Simulation summary

dehydrated amorphous SiO2 with strained, exposed Si sites and 1.4 free OH/nm², Si atom (bonded to 3 C and N) of intact adsorbed SiMe3(NEt2), areal coverage of 0.69 per square nanometer by r2SCAN+rVV10 (remark: one small patch, and a learned potential made the glass; the surface is metastable, as it has a lower form) -> shortest bond length Si-C 1.85 Å, longest bond length Si-C 1.87 Å, bond length Si-N 1.87 Å, height above the adsorbate-free surface's top heavy atom 1.0 Å